formula & symmetry & system & functional & remark & core-level Be 1s binding-energy shift (relative to the perfect crystal) [eV] \\
\hline
wurtzite BeO & P63mc & vacancy of O next to a vacancy of O, charge 0, atom: Be with 2 O at 1.65 Å, 1.6 Å from the defect & PBEsol ΔSCF on r²SCAN geometries & such values missed their lab check, which had only other elements & -0.87 \\